Simulation summary

orthorhombic PbSe [Cmcm, no. 63], 4 GPa / HSE06@PBE / theoretical smallest direct gap 1.019 eV; vs expt.: PbSe (rocksalt, Fm-3m) at ambient pressure: smallest direct gap = 0.29 eV (300 K)
orthorhombic TiTaNbCo<sub>9</sub> [Amm2, no. 38], +2% [100] uniaxial strain / PBE (remark: doubtful: the cells may be in different spin or electronic states, so their differences needn't come from the stated change) / volume 12.0 Å³/atom
Mg3HgZn2O6 [P3m1] / PBEsol (remark: doubtful: the gap is so narrow that the bands may be crossed or inverted) / theoretical smallest direct gap 0.134 eV
InGaZnO4 [R3m], -3% uniaxial strain along [0001] / PBE / mean electron mass 0.20 m_e; vs expt.: unstrained InGaZnO4 (amorphous): electron mass = 0.34 m_e
trigonal Ge<sub>2</sub>InGaTe<sub>5</sub> [P3m1, no. 156] / LDA (remark: doubtful: it includes the strain energy of another functional's geometry) / energy of formation -0.13 eV/atom
monoclinic Ge<sub>3</sub>SiO<sub>8</sub> [P2/m, no. 10], +1.6% biaxial strain parallel to (010) / HSE06@PBE / theoretical smallest direct gap 3.805 eV
monoclinic Ge<sub>8</sub>SSe<sub>7</sub> [Cm, no. 8], uniaxially strained by -2.25% along [010], zero transverse strain / GLLB-SC (remark: doubtful) / hole mass (harmonic mean over directions) 0.404 m_e
orthorhombic Hg<sub>3</sub>SeTe<sub>2</sub> [C222<sub>1</sub>, no. 20] / r2SCAN / volume 33.5 Å³/atom
tetragonal ZrOS [P-4m2, no. 115] / PBEsol / lattice constant a 3.709 Å / density 4.072 g/cm³ / mean distance to the nearest neighbour 2.200 Å / shortest distance from Zr to its first shell of neighbours 2.009 Å / longest distance from Zr to its first shell of neighbours 2.391 Å; vs expt.: ZrOS (phase not stated): density = 4.87 g/cm³
tetragonal GaAl<sub>6</sub>BN<sub>8</sub> [P-42m, no. 111] / PBE / lattice constant a 4.333 Å / lattice constant c 8.625 Å / density 3.635 g/cm³ / mean distance to the nearest neighbour 1.821 Å
PtTe2 [P-3m1], -1% biaxial strain in the (10-10) plane / PBE+D3(BJ) / lowest optical phonon at the zone centre (negative if imaginary) 104.2 cm⁻¹
monoclinic TaIrO<sub>4</sub> [P2<sub>1</sub>/c, no. 14], 10 GPa / r²SCAN+D3(BJ)-ATM (remark: doubtful) / hole mass (harmonic mean over directions) 1.126 m_e
W2N [P-31m], -2% biaxial strain in the (0001) plane / PW91 / density of states within about 0.2 eV of the Fermi level 0.684 states/eV per atom
GaBAsSb [Pmm2] / PET-MAD-S 1.6 (machine-learned potential) (remark: without LO-TO splitting) / top optical phonon 573 cm-1
InAlN2 [C2] / PBEsol / theoretical band gap 0.97 eV; vs expt.: Al0.5In0.5N (alloy, wurtzite, P63mc): optical gap = 2.56 eV (film, sputtered on sapphire, degenerate n-type 10^20-10^21 cm-3, Burstein-Moss shifted)
orthorhombic Sr<sub>3</sub>HfPb<sub>2</sub>O<sub>9</sub> [Cmmm, no. 65] / SevenNet-0 (machine-learned potential) (remark: without LO-TO splitting) / top optical phonon 738 cm-1